## amorphous InGaZnO4 of low density (4.75 g/cm³), Zn atom (bonded to 4 O; 3.76 Å from the defect) at interstitial H (charge +1; as a hydroxyl; nearest metals Ga at 2.2 Å, Zn at 2.3 Å, Zn at 2.4 Å, In at 3.1 Å and Ga at 3.1 Å)
LAK on r²SCAN geometries results
remark: such values missed their lab check; a learned potential made the glass; includes a lasting rearrangement of the glass
⁶⁷Zn quadrupole coupling constant (C_Q): 43.3 MHz

## amorphous oxide with a metal composition of In:Ga:Zn = 1:2:1, Zn atom (bonded to 4 O and 1 H; to 5 O without the defect; 1.86 Å from the defect) at an O vacancy holding one H (charge +1; as H on metal; the missing O was bonded to 1 In, 1 Ga and 1 Zn; nearest metals Ga at 1.7 Å, Zn at 1.9 Å, In at 2.9 Å, Zn at 3.5 Å and Ga at 3.5 Å)
HSE06 on r²SCAN geometries results
remark: such values missed their lab check; a learned potential made the glass; includes a lasting rearrangement of the glass
⁶⁷Zn quadrupole coupling constant (C_Q): 13.4 MHz

## amorphous oxide with a metal composition of In:Ga:Zn = 4:2:3, Zn atom (bonded to 4 O at 1.88 to 1.99 Å), defect-free, melt-quenched sample 4
r²SCAN with semicore states results
remark: such values missed their lab check; a learned potential made the glass
⁶⁷Zn quadrupole coupling constant (C_Q): -24.1 MHz

## a-In-Zn-O (cation ratio In:Zn = 1:5), Zn atom (bonded to 3 O; to 4 O without the defect; 2.38 Å from the defect) at an O vacancy (charge 0; the missing O was bonded to 1 In and 4 Zn; nearest metals Zn at 1.7 Å, Zn at 1.7 Å, In at 2.3 Å, Zn at 2.3 Å and Zn at 2.4 Å)
LAK on r²SCAN geometries results
remark: such values missed their lab check; a learned potential made the glass; it may ionize in a larger cell
⁶⁷Zn quadrupole coupling constant (C_Q): 49.8 MHz

## amorphous oxide with a metal composition of In:Ga:Zn = 1:1:2, Zn atom (bonded to 5 O; 3.60 Å from the defect) at interstitial H (charge +1; as a hydroxyl; nearest metals Zn at 2.3 Å, Zn at 2.5 Å, Ga at 2.5 Å, In at 2.9 Å and Ga at 3.0 Å)
r2SCAN results
remark: such values missed their lab check; a learned potential made the glass
⁶⁷Zn quadrupole coupling constant (C_Q): -24.2 MHz
quadrupolar asymmetry parameter η<sub>Q</sub>: 0.70

## amorphous oxide with a metal composition of In:Ga:Zn = 2:1:2, Zn atom (bonded to 4 O at 1.90 to 2.08 Å) (the lower in coupling of 2 such), defect-free, melt-quenched sample 4
r2SCAN results
remark: such values missed their lab check; a learned potential made the glass; the sign means little, as η is near 1
⁶⁷Zn quadrupole coupling constant (C_Q): -24.9 MHz
quadrupolar asymmetry parameter η<sub>Q</sub>: 0.98

## amorphous In-Ga-Zn oxide (In:Ga:Zn = 5:1:6), Zn atom (bonded to 4 O at 1.90 to 2.42 Å), defect-free, quenched sample 3
r²SCAN with semicore states results
remark: such values missed their lab check; a learned potential made the glass
⁶⁷Zn quadrupole coupling constant (C_Q): 43.7 MHz

## amorphous oxide with a metal composition of In:Ga:Zn = 3:1:2, Zn atom (bonded to 4 O; 3.45 Å from the defect) at interstitial H (charge -1; as a hydroxyl; nearest metals Zn at 2.2 Å, In at 2.5 Å, In at 2.7 Å, Ga at 3.3 Å and Ga at 3.3 Å)
LAK on r²SCAN geometries results
remark: such values missed their lab check; a learned potential made the glass; the structure isn't a minimum in HSE06; it may ionize in a larger cell; metals trap two of the electrons, and in HSE06 such forms are almost never as stable as charge +1; includes a lasting rearrangement of the glass; the sign means little, as η is near 1
⁶⁷Zn quadrupole coupling constant (C_Q): 23.7 MHz

## amorphous oxide with a metal composition of In:Ga:Zn = 1:1:4, Zn atom (bonded to 4 O; 3.68 Å from the defect) at an O vacancy holding one H (charge +1; as H on metal; the missing O was bonded to 1 In and 2 Zn; nearest metals Zn at 1.8 Å, In at 2.0 Å, Zn at 3.0 Å, Zn at 3.1 Å and Ga at 3.1 Å)
r2SCAN results
remark: such values missed their lab check; a learned potential made the glass
⁶⁷Zn quadrupole coupling constant (C_Q): 25.4 MHz
quadrupolar asymmetry parameter η<sub>Q</sub>: 0.41

## a-Ga-Zn-O (cation ratio Ga:Zn = 1:1), Zn atom (with a share of the trapped electrons; neighbours O at 1.95, 2.06 and 2.08 Å; nearest metal Zn at 2.41 Å; 2.5 Å from the defect) at interstitial H (charge -1; as a hydroxyl; nearest metals Ga at 2.5 Å, Ga at 2.5 Å, Zn at 2.5 Å, Zn at 2.6 Å and Zn at 2.8 Å)
HSE06 on r²SCAN geometries results
remark: such values missed their lab check; a learned potential made the glass; metals trap two of the electrons, and in HSE06 such forms are almost never as stable as charge +1
⁶⁷Zn quadrupole coupling constant (C_Q): -13.5 MHz
quadrupolar asymmetry parameter η<sub>Q</sub>: 0.71

## amorphous In-Ga-Zn oxide (In:Ga:Zn = 1:3:2), Zn atom (bonded to 4 O at 1.91 to 2.42 Å), defect-free, quenched sample 5
r²SCAN with semicore states results
remark: such values missed their lab check; a learned potential made the glass
⁶⁷Zn quadrupole coupling constant (C_Q): 39.5 MHz

## amorphous In-Zn oxide (In:Zn = 1:3), Zn atom (bonded to 4 O; 3.96 Å from the defect) at interstitial H (charge -1; as H on metal; nearest metals Zn at 1.7 Å, Zn at 1.8 Å, Zn at 2.5 Å, Zn at 2.6 Å and Zn at 3.0 Å)
HSE06 on r²SCAN geometries results
remark: such values missed their lab check; a learned potential made the glass; usually not the lowest form at this charge; includes a lasting rearrangement of the glass
⁶⁷Zn quadrupole coupling constant (C_Q): -16.6 MHz

## a-In-Zn-O (cation ratio In:Zn = 1:2), Zn atom (bonded to 3 O at 1.90 to 1.92 Å), defect-free, melt-quenched sample 2
r²SCAN with semicore states results
remark: such values missed their lab check; a learned potential made the glass
⁶⁷Zn quadrupole coupling constant (C_Q): 54.8 MHz

## amorphous oxide with a metal composition of In:Ga:Zn = 1:3:6, Zn atom (bonded to 4 O at 1.86 to 2.11 Å), defect-free, melt-quenched sample 1
LAK on r²SCAN geometries results
remark: such values missed their lab check; a learned potential made the glass
⁶⁷Zn quadrupole coupling constant (C_Q): 27.5 MHz

## amorphous Ga-Zn oxide (Ga:Zn = 2:1), Zn atom (bonded to 3 O; 3.70 Å from the defect) at an O vacancy (charge +2; the missing O was bonded to 1 Ga and 2 Zn; nearest metals Ga at 1.9 Å, Zn at 2.9 Å, Ga at 2.9 Å, Zn at 3.0 Å and Zn at 3.1 Å)
LAK on r²SCAN geometries results
remark: such values missed their lab check; a learned potential made the glass
⁶⁷Zn quadrupole coupling constant (C_Q): 59.1 MHz